We ran r2SCAN meta-GGA on Y3Ni7Ge4 [C2/m, no. 12] and found that its states at the Fermi level per eV per atom of its element (Y 4d) is 0.50, its states at the Fermi level per eV per atom of its element (Ni 3d) is 0.64, its states at the Fermi level per eV per atom of its element (Ge 4s) is 0.027 and its states at the Fermi level per eV per atom of its element (Ge 4p) is 0.46.
When LaCo4Al [Cmmm, no. 65] is calculated with r2SCAN meta-GGA, the states at the Fermi level per eV per atom of its element (La 5d) is 0.47, the states at the Fermi level per eV per atom of its element (La 4f) is 0.055, the states at the Fermi level per eV per atom of its element (Co 3d) is 0.45 and the states at the Fermi level per eV per atom of its element (Al 3p) is 0.35.
We ran r2SCAN meta-GGA on HfCu2Zn [Fm-3m, no. 225] and found that its states at the Fermi level per eV per atom of its element (Hf 5d) is 0.74, its states at the Fermi level per eV per atom of its element (Cu 3d) is 0.094 and its states at the Fermi level per eV per atom of its element (Zn 3d) is 0.012.
We ran r2SCAN meta-GGA on LaZnIn5 [P4/mmm, no. 123] and found that its states at the Fermi level per eV per atom of its element (La 5d) is 0.41, its states at the Fermi level per eV per atom of its element (La 4f) is 0.14, its states at the Fermi level per eV per atom of its element (Zn 3d) is 0.013, its states at the Fermi level per eV per atom of its element (In 5s) is 0.098 and its states at the Fermi level per eV per atom of its element (In 5p) is 0.28.
When La3Pt2Cu2Si4 [Immm] is calculated with r2SCAN meta-GGA, the states at the Fermi level per eV per atom of its element (La 5d) is 1.04, the states at the Fermi level per eV per atom of its element (La 4f) is 0.076, the states at the Fermi level per eV per atom of its element (Pt 5d) is 0.52, the states at the Fermi level per eV per atom of its element (Cu 3d) is 0.12 and the states at the Fermi level per eV per atom of its element (Si 3p) is 0.39.
We ran r2SCAN+U on CoPdIrO6 [P-31c, no. 163] and found that its states at the Fermi level per eV per atom of its element (Co 3d) is 0.067, its states at the Fermi level per eV per atom of its element (Pd 4d) is 0.053, its states at the Fermi level per eV per atom of its element (Ir 5d) is 0.21 and its states at the Fermi level per eV per atom of its element (O 2p) is 0.077.
When CaPd5 [P6/mmm, no. 191] is calculated with r2SCAN meta-GGA, the states at the Fermi level per eV per atom of its element (Ca 3d) is 0.13 and the states at the Fermi level per eV per atom of its element (Pd 4d) is 0.92.
We ran r2SCAN meta-GGA on Y5BiP4 [R-3m, no. 166] and found that its states at the Fermi level per eV per atom of its element (Y 4d) is 0.20, its states at the Fermi level per eV per atom of its element (Bi 6s) is 0.002, its states at the Fermi level per eV per atom of its element (Bi 6p) is 0.45 and its states at the Fermi level per eV per atom of its element (P 3p) is 0.036.
We ran r2SCAN meta-GGA on Zr2VRu5B2 [P4/mbm, no. 127] and found that its states at the Fermi level per eV per atom of its element (Zr 4d) is 0.22, its states at the Fermi level per eV per atom of its element (V 3d) is 0.35, its states at the Fermi level per eV per atom of its element (Ru 4d) is 0.29 and its states at the Fermi level per eV per atom of its element (B 2p) is 0.11.
We ran r2SCAN meta-GGA on Zr2Ag4Zn3 [Fmmm] and found that its states at the Fermi level per eV per atom of its element (Zr 4d) is 1.11, its states at the Fermi level per eV per atom of its element (Ag 4d) is 0.046 and its states at the Fermi level per eV per atom of its element (Zn 3d) is 0.012.
When Ca4AuN2 [Cmcm, no. 63] is calculated with r2SCAN meta-GGA, the states at the Fermi level per eV per atom of its element (Ca 3d) is 0.17, the states at the Fermi level per eV per atom of its element (Au 5d) is 0.020 and the states at the Fermi level per eV per atom of its element (N 2p) is 0.14.
We ran r2SCAN meta-GGA on NiPt2Zn [Cmmm, no. 65] and found that its states at the Fermi level per eV per atom of its element (Ni 3d) is 1.11, its states at the Fermi level per eV per atom of its element (Pt 5d) is 0.35 and its states at the Fermi level per eV per atom of its element (Zn 3d) is 0.008.